* Ba₂SrTi₃O₉ (space group P4/mmm, No. 123), +0.5% uniaxial deformation along [001]: HSE06 hybrid DFT theoretical band gap 3.13 eV
* elpasolite Cs2LiLaCl6 (space group Fm-3m), at 1 GPa: PBEsol+D3(BJ) theoretical band gap 4.81 eV
* CdHg₂ (space group P6/mmm, No. 191): DFT (PBE) theoretical band gap 0.00 eV
* InAlO₃ (space group P6₃/mmc, No. 194): WC theoretical band gap 2.29 eV